First-principles data

When an O dopant on a P site in CdSnSbP (space group Cc, no. 9) (growth conditions most conducive to defect formation) is calculated with r2SCAN+rVV10 with HSE06 band edges (remark: further charges may be stable), the ΔHf (EF = E_VBM + Eg/2) is 2.00 eV. When an O-site vacancy in Sr6Sc2Al4O15 (space group C2, no. 5) (2a site, fractional coordinates 0, 0.48, 0, growth limit where the defect forms most readily) is calculated with r2SCAN with HSE06 band edges, the ΔHf (EF = E_VBM + Eg/2) is -1.12 eV. We ran r2SCAN+rVV10 with HSE06 band edges on Se vacancy in GeSeS (space group P21/c) (in the growth that favours it most) and found that its ΔHf (EF = E_VBM + Eg/2) is 1.48 eV. We ran r2SCAN+rVV10 with HSE06 band edges on a Li dopant on a Zn site in ordered Mg0.5Zn0.5Se (space group I-42d, no. 122) (growth conditions most conducive to defect formation) (remark: further charges may be stable) and found that its ΔHf (EF = E_VBM + Eg/2) is 0.11 eV.